Crystal & Space group & Case & Functional & Remark & Surface energy [J/m²] \\
\hline
tetragonal Ru3Si4 (114) & I4122 & - & r²SCAN & perhaps lowered by a distortion & 1.28 \\
hexagonal Zr6NiSb2 (10-10) & P-62m & ISPIN = 1 & r²SCAN & - & 1.64 \\
MnAlSi & C2/c & (001) surface, no spin & r²SCAN & - & 1.83 \\
TlInCl2 & Fm-3m & (311) surface & r²SCAN+rVV10 & - & 0.28 \\
cubic ThMnCu4 (211) & F-43m & - & r²SCAN & - & 1.61 \\
Pd4Al & I4/m & (001) surface & r²SCAN & - & 1.70 \\
CrTi2VN4 & I-4m2 & (100) surface & r²SCAN & - & 1.34 \\
Ta2BN & Cmcm & (010) surface & r²SCAN & - & 1.79 \\
orthorhombic HfTiN (010) & Pmn21 & - & r²SCAN & - & 2.63 \\
orthorhombic MgAl2Te3Se (010) & Aem2 & - & r²SCAN+rVV10 & - & 0.49 \\
trigonal TiSi15C16 (20-21) & P3m1 & - & r²SCAN & may be polar & 3.13 \\
hexagonal Zr4SnC3 (10-10) & P63/mmc & - & GGA-PBEsol & - & 2.06 \\
Ta2NbW2Re4 & I4/mmm & (112) surface & r²SCAN & - & 3.31 \\
CaNbO3 & Pnma & (110) surface & r²SCAN & - & 1.37 \\
rhombohedral SrAgTiTaO6 (01-12) & R3 & - & r²SCAN & - & 1.07 \\
CrB-type HfAl (001) & - & - & r²SCAN & - & 1.92 \\